1. amorphous HfO2 with 6.7 OH per nm², B2H6 adsorbed, 1.19 nm² cell, gas at 10 Pa: transition-state theory on rev-vdW-DF2//r2SCAN+rVV10 (remark: not checked against measurements; one patch of a glass that a learned potential made) log10 of the fractional coverage of physisorbed or chemisorbed intact molecules in equilibrium with the gas at 250 °C, not counting reactions -7.0
2. clean (111) facet of Cu, reaction [C6H5O]* + HfCl4 → Cl* + [C6H5O]HfCl3 at a full inhibitor layer of phenol (bound by phenol → C6H5O* + ½ H2; 4.7 per nm²), surface cell area 1.48 nm², p = 10 Pa: transition-state theory on optB88-vdW//r2SCAN+rVV10 (remark: not checked against measurements; with estimated vibrations) −k_B d ln k_des/d(1/T) of the gaseous product at 250 °C 0.86 eV, log10[k_des(product) (s⁻¹)] at 250 °C 10.1
3. uncovered cubic TaN(100) in a distorted form, reaction SiMe3(NMe2) → SiMe3* + NMe2* (SiMe3(NMe2) = (dimethylamino)trimethylsilane), 1.54 nm² surface unit cell: RPBE//r2SCAN+rVV10 (remark: r2SCAN+rVV10 missed its lab check on barriers; a structure isn't fully relaxed; its electronic state is in doubt; the ideal slab's distortion is peculiar to this cell; the saddle may be that of another motion) E_TS − E_IS, with the adsorbed state as initial state (IS) 0.40 eV, saddle-point energy relative to the isolated reactants 1.15 eV
4. bare TiN(100), reaction C8H11O2Si* + H2 → C8H12O2Si + H* at a full inhibitor layer of trimethoxy(phenyl)silane (bound by SiPh(OMe)3 → SiC8H11O2* + CH3O*; 1.1 per nm²), 1.78 nm² cell, gas at 10 Pa: transition-state theory on r2SCAN+rVV10 (remark: this method missed its lab check on layers' densities and losses; its electronic state is in doubt; other bonds change too) log₁₀ of the net reaction rate per surface site (s⁻¹) at 150 °C, side reactions ignored -23.8, log₁₀ of the net reaction rate per surface site (s⁻¹) at 250 °C, side reactions ignored -18.9, log₁₀ of the net reaction rate per surface site (s⁻¹) at 350 °C, side reactions ignored -15.6, log₁₀ of the net reaction rate per surface site (s⁻¹) at 450 °C, side reactions ignored -13.2
5. β-Si3N4(0001) with 6.0 Si-H and 6.0 NH per nm², reaction Si-H* + HfCp(NMe2)3 → Si-Hf(C5H5)(NMe2)2* + HNMe2 (HfCp(NMe2)3 = (cyclopentadienyl)tris(dimethylamido)hafnium), 1.50 nm² cell: r2SCAN+rVV10 (remark: not checked against measurements; the gaseous product is hardly bound there) reaction energy to the adsorbed products, relative to the separated reactants 0.87 eV
6. Mo(110), with half a layer of O in threefold hollows (2×1), reaction [C6H6N]* + HfCl4 → Cl* + [C6H6N]HfCl3* at a full inhibitor layer of aniline (bound by aniline → C6H6N* + ½ H2; 3.9 per nm²), 1.82 nm² cell: optB88-vdW//r2SCAN+rVV10 (remark: not checked against measurements) reaction energy to the adsorbed products, relative to the separated reactants -0.64 eV, overall reaction energy, separated reactants to separated products 1.67 eV
7. a-SiO2 with a Si-CH3 coverage of 4.1 nm⁻², bis(ethylbenzene)molybdenum adsorbed, 1.45 nm² surface unit cell: rev-vdW-DF2//r2SCAN+rVV10 (remark: not checked against measurements; one patch of a glass that a learned potential made; the slab may have a lower form) E_ads of the molecule (negative = bound) -0.64 eV
8. clean (0001) facet of Ru, reaction Ru(EtCp)2 → C14H17Ru* + H* (by C-H scission; Ru(EtCp)2 = bis(ethylcyclopentadienyl)ruthenium) at a full inhibitor layer of CF3C2H4SH (bound by CF3C2H4SH → C3H4SF3* + ½ H2; 5.7 per nm²), less one molecule per cell,, surface cell area 1.57 nm², p = 10 Pa: transition-state theory on rev-vdW-DF2//r2SCAN+rVV10 (remark: not checked against measurements; assumes that the H is carried off; the reference layer relaxed to a lower form; with estimated vibrations) log₁₀ of the net reaction rate per surface site (s⁻¹) at 150 °C, side reactions ignored -14.3, log₁₀ of the net reaction rate per surface site (s⁻¹) at 250 °C, side reactions ignored -11.9, log₁₀ of the net reaction rate per surface site (s⁻¹) at 350 °C, side reactions ignored -10.2
9. wurtzite-structure (B4) CoO(0001) with 5.7 bridging OH per nm², standing in for the native oxide of cobalt, reaction Ru(EtCp)2 → C14H17Ru* + H* (by C-H scission, and then H2O leaves to the gas; Ru(EtCp)2 = bis(ethylcyclopentadienyl)ruthenium) at a full inhibitor layer of (dimethylamino)trimethylsilane (bound by SiMe3(NMe2) + H* → SiC3H9* + C2H7N; 2.8 per nm²), less one molecule per cell,, 1.40 nm² surface unit cell: optB88-vdW//r2SCAN+rVV10 (remark: not checked against measurements; this method nearly closes the oxide's gap) saddle-point energy relative to the isolated reactants -0.29 eV, E_TS − E_IS, with the adsorbed state as initial state (IS) 0.89 eV, shift of the transition-state energy by the inhibitor, inhibited less uninhibited surface, each at its best site -0.26 eV, reaction energy to the adsorbed products, relative to the separated reactants -0.47 eV, overall reaction energy, separated reactants to separated products 0.10 eV
10. Si(100)-(2×1), with one H on each dimer atom, carrying the product of RuO4 → RuO3* + O* (with further changes of bonds, opening one of the surface's Si-Si bonds, with one of its O inserted into a bond of the surface), reaction RuO(μ-O)2* + H2 → RuH(OH)(μ-O)2*, 1.18 nm² surface unit cell: optB88-vdW//r2SCAN+rVV10 (remark: not checked against measurements; other bonds change too; the precursor's own reaction is doubtful; the reference surface relaxed to a lower form; the surface rearranged as it relaxed) reaction energy to the adsorbed products, relative to the separated reactants -1.08 eV
11. bare Pt(111), reaction Hf(NMe2)4 → Hf(NMe2)3* + NMe2* (Hf(NMe2)4 = tetrakis(dimethylamido)hafnium) at a full inhibitor layer of butylphosphonic acid (bound by BuPO3H2 → PC4H10O3* + ½ H2; 4.8 per nm²), 1.67 nm² cell, gas at 10 Pa: transition-state theory on r2SCAN+rVV10 (remark: not checked against measurements; a surface atom is drawn up, over an unknown barrier; from a constrained structure, not a true saddle; the inhibitors move aside, over an unknown barrier; with estimated vibrations) lg(A/s⁻¹) for the forward reaction of the adsorbed reactant, T = 250 °C 11.7, log10 of the surface reaction rate constant relative to the adsorbed state, k in s⁻¹, T = 250 °C -25.6
12. clean (110) facet of W, reaction SiH(NMe2)3 → Si(NMe2)3* + H* (SiH(NMe2)3 = tris(dimethylamino)silane) at a full inhibitor layer of butanethiol (bound by BuSH → C4H9S* + ½ H2; 6.1 per nm²), less one molecule per cell,, surface cell area 1.48 nm², p = 10 Pa: transition-state theory on r2SCAN+rVV10 (remark: not checked against measurements; from a constrained structure, not a true saddle; the final products' energy is unknown; the inhibitors move aside, over an unknown barrier; the reference layer relaxed to a lower form; with estimated vibrations) log₁₀ of the net reaction rate per surface site (s⁻¹) at 150 °C, side reactions ignored -44.6, log₁₀ of the net reaction rate per surface site (s⁻¹) at 250 °C, side reactions ignored -36.8, log₁₀ of the net reaction rate per surface site (s⁻¹) at 350 °C, side reactions ignored -31.5
13. AlN(0001), with NH2 on three in four of the top Al atoms and NH3 on the rest, carrying the product of Ru(chd)(CO)3 → Ru(chd)(CO)2* + CO, reaction Ru(chd)(CO)2* + H2 → Ru(chd)(CO)2(H2) (which leaves the surface), surface cell area 1.00 nm², p = 10 Pa: transition-state theory on r2SCAN+rVV10 (remark: not checked against measurements; a barrierless path may exist; the polar slab has an unscreened field; the surface rearranged as it relaxed) log₁₀ of the net reaction rate per surface site (s⁻¹) at 150 °C, side reactions ignored 2.4, log₁₀ of the net reaction rate per surface site (s⁻¹) at 250 °C, side reactions ignored 2.9, log₁₀ of the net reaction rate per surface site (s⁻¹) at 350 °C, side reactions ignored 3.2, log₁₀ of the net reaction rate per surface site (s⁻¹) at 450 °C, side reactions ignored 3.5
14. clean (111) facet of Ir, MoF6 adsorbed, 1.02 nm² surface unit cell: optB88-vdW//r2SCAN+rVV10 (remark: not checked against measurements; the adsorbed molecule has a nearly broken bond) E_ads of the molecule (negative = bound) -0.45 eV
15. amorphous Al2O3 with 7.2 OH/nm², reaction O-H* + ZnEt2 → O-ZnEt* + C2H6 (ZnEt2 = diethylzinc) at a full inhibitor layer of aniline (bound by aniline + OH* → C6H6N* + H2O; 4.5 per nm²), surface cell area 1.11 nm², p = 10 Pa: transition-state theory on rev-vdW-DF2//r2SCAN+rVV10 (remark: not checked against measurements; one patch of a glass that a learned potential made; the slab has a lower form; with estimated vibrations) Arrhenius activation energy for reaction from the adsorbed state (250 °C) 2.03 eV, log10 of the surface reaction rate constant relative to the adsorbed state, k in s⁻¹, T = 250 °C -7.8, log10 of the back-reaction rate constant in s⁻¹ at 250 °C -12.1, log10 of the reaction probability at 250 °C -22.1
16. hydroxylated ZrO2(-111) in the monoclinic phase, with 4.5 bridging OH/nm², reaction O-H* + HfCl4 → O-HfCl3* + HCl at a full inhibitor layer of acetic acid (bound by AcOH + OH* → C2H3O2* + H2O; 4.5 per nm²), less one molecule per cell,, 1.33 nm² surface unit cell: HSE06-D3(BJ)//r2SCAN+rVV10 (remark: not checked against measurements) saddle-point energy relative to the isolated reactants -1.73 eV, E_TS − E_IS, with the adsorbed state as initial state (IS) 0.79 eV, shift of the transition-state energy by the inhibitor, inhibited less uninhibited surface, each at its best site 1.07 eV, reaction energy to the adsorbed products, relative to the separated reactants -1.86 eV, overall reaction energy, separated reactants to separated products -1.18 eV
17. clean (0001) facet of Co, reaction CCTBA → C12H9Co2O6* + H* (by C-H scission; CCTBA = dicobalt hexacarbonyl tert-butylacetylene), surface cell area 1.47 nm², p = 10 Pa: transition-state theory on rev-vdW-DF2//r2SCAN+rVV10 (remark: this method missed its lab check on sticking probabilities; with estimated vibrations) log₁₀ of the net reaction rate per surface site (s⁻¹) at 150 °C, side reactions ignored 4.1, log₁₀ of the net reaction rate per surface site (s⁻¹) at 250 °C, side reactions ignored 4.1, log₁₀ of the net reaction rate per surface site (s⁻¹) at 350 °C, side reactions ignored 4.0, log₁₀ of the net reaction rate per surface site (s⁻¹) at 450 °C, side reactions ignored 4.0